Computed values

With r²SCAN+rVV10, we obtain for CaMo6Te8 (R-3) a small-sphere absorption in water over the 400–700 nm range of 6.6 μm²/μm³ and a small-sphere absorption in water over the 700–1350 nm range of 2.7 μm²/μm³.

Calculations on Hf4N (Pm-3m) with r²SCAN yield a small-sphere absorption in water over the 400–700 nm range of 15 μm²/μm³ and a small-sphere absorption in water over the 700–1350 nm range of 5.6 μm²/μm³.

Calculations on Y3Mg3IrPt2 (P-62m) with r²SCAN yield a small-sphere absorption in water over the 400–700 nm range of 20 μm²/μm³ and a small-sphere absorption in water over the 700–1350 nm range of 5.6 μm²/μm³.

With r²SCAN, we obtain for D019 MoRh3 (P63/mmc) a small-sphere absorption in water over the 400–700 nm range of 5.1 μm²/μm³ and a small-sphere absorption in water over the 700–1350 nm range of 2.3 μm²/μm³.

Calculations on MnCuAuZn (F-43m) with r²SCAN yield a small-sphere absorption in water over the 400–700 nm range of 28 μm²/μm³ and a small-sphere absorption in water over the 700–1350 nm range of 4.4 μm²/μm³.

Calculations on La2MgAu4Sn3 (P-4m2) with r²SCAN yield a small-sphere absorption in water over the 400–700 nm range of 16 μm²/μm³ and a small-sphere absorption in water over the 700–1350 nm range of 6.7 μm²/μm³.

Calculations on MgAg2Ga (Fm-3m) with r²SCAN yield a small-sphere absorption in water over the 400–700 nm range of 10 μm²/μm³ and a small-sphere absorption in water over the 700–1350 nm range of 7.5 μm²/μm³.

Calculations on CaTa3S6 (P63/mcm) with r²SCAN yield a small-sphere absorption in water over the 400–700 nm range of 5.7 μm²/μm³ and a small-sphere absorption in water over the 700–1350 nm range of 0.52 μm²/μm³.

Calculations on ScHfAu2Ga2 (P-6m2) with r²SCAN yield a small-sphere absorption in water over the 400–700 nm range of 14 μm²/μm³ and a small-sphere absorption in water over the 700–1350 nm range of 5.0 μm²/μm³.

Calculations on MgIrSn3 (C2/m) with r²SCAN yield a small-sphere absorption in water over the 400–700 nm range of 12 μm²/μm³ and a small-sphere absorption in water over the 700–1350 nm range of 4.8 μm²/μm³.

Calculations on NbNiRu (Amm2) with r²SCAN yield a small-sphere absorption in water over the 400–700 nm range of 7.6 μm²/μm³ and a small-sphere absorption in water over the 700–1350 nm range of 2.6 μm²/μm³.

With r²SCAN, we obtain for LaIrGe (I41md) a small-sphere absorption in water over the 400–700 nm range of 15 μm²/μm³ and a small-sphere absorption in water over the 700–1350 nm range of 5.7 μm²/μm³.